DFT results

| formula | symmetry | system | method | remark | result | observed |
|---|---|---|---|---|---|---|
| ordered Hf$_{0.75}$Zr$_{0.25}$O$_{2}$ | P$\bar{4}$m2 | -0.8% isotropic strain within the (100) plane | PBEsol | - | lattice parameter c 10.22 Å; calculated density 9.629 g/cm³; avg. NN distance r$_{NN}$ 2.073 Å; d$_{min}$(Zr–first shell) 2.069 Å; longest Zr bond length in the first coordination shell 2.084 Å; out-of-plane strain normal to (100) 0.667 % | - |
| MoV3O8 | C2/m | - | HSE06 | - | net magnetization 0.42 μ_B/atom | - |
| Sr$_{2}$AgGaO$_{4}$ | P4/mmm | - | PBE | - | lattice parameter along the a axis 3.848 Å; lattice parameter c 8.512 Å; calculated density 5.492 g/cm³; avg. NN distance r$_{NN}$ 2.146 Å; d$_{min}$(Ga–first shell) 1.924 Å; longest Ga bond length in the first coordination shell 1.924 Å | - |
| Mg2Sn2S3Se | Pm | - | PBEsol | - | reciprocal of the direction-averaged inverse hole effective mass 0.304 m_0 | - |
| Ni3Sn2Sb2 | C2/m | +0.5% uniaxial strain along [001] | PBE | - | lattice parameter along the a axis 12.32 Å; lattice parameter b 4.086 Å; lattice parameter c 5.331 Å; calculated density 8.336 g/cm³; avg. NN distance r$_{NN}$ 2.595 Å; d$_{min}$(Sb–first shell) 2.541 Å | - |
| MgSnO$_{2}$ | P4mm | - | r2SCAN+D3(BJ) | - | m$_{e}$* 0.50 m_0 | - |
| HfNb3N4 | R-3m | at 2 GPa | PBEsol | - | volume per atom 10.6 Å³ per atom | - |
| HfVS$_{4}$ | - | free-standing 2D crystal, +1.6% in-plane uniaxial strain perpendicular to the shortest lattice vector | r2SCAN+rVV10 | - | net magnetization 0.17 μ_B/atom | - |
| ZnSnO$_{2}$ | Imma | - | PBE+D3(BJ) | - | lowest zone-center optical phonon frequency (negative if imaginary) -101.2 cm⁻¹ | - |
| wurtzite InSb | - | - | PBE | doubtful | VRH shear modulus G 18.31 GPa; polycrystalline Young's modulus (Hill) 47.06 GPa; elastic constant C$_{11}$ 62.56 GPa; elastic constant C$_{12}$ 27.54 GPa; elastic constant C$_{13}$ 18.06 GPa; elastic constant C$_{33}$ 75.77 GPa | InSb (F-43m): shear modulus = 23 GPa (isotropic average); InSb (zincblende, F-43m): Young's modulus = 61.9 GPa (isotropic polycrystal average) |
| FePdNi | Imm2 | under uniaxial strain of -2% in the [010] direction | PBEsol | - | net magnetization 1.24 μ_B/atom | - |
| Ru4PdNi3Si4 | Pm | -0.5% uniaxial strain along [010] | r2SCAN | - | calculated band gap 0.00 eV | - |
| ordered Sr$_{0.5}$Ca$_{0.5}$SnO$_{3}$ | I$\bar{4}$2m | - | PBEsol | - | calculated density 5.933 g/cm³; avg. NN distance r$_{NN}$ 2.145 Å; lattice parameter along the a axis 5.609 Å; lattice parameter c 8.204 Å; average nearest-neighbor distance at the 8-coordinate Ca site 2.619 Å | - |
| PtPdNi$_{2}$Si$_{4}$ | Pm | (010) plane strained biaxially by -3.6%, remaining dimensions unchanged | RPBE | - | D(E) averaged from about 0.2 eV below to about 0.2 eV above E$_{F}$ 0.308 states/eV per atom; strain energy 41.16 meV/atom; avg. in-plane stress (+ = tension) -14.11 GPa | - |
| RuPdNiSi6 | P3m1 | - | LDA | - | D(E) averaged from about 0.2 eV below to about 0.2 eV above E$_{F}$ 0.253 states/eV per atom | - |
| BaPbZr$_{2}$O$_{6}$ | Pmm2 | -1.5% isotropic strain within the (001) plane | vdW-DF | - | volume per atom 15.4 Å³ per atom | - |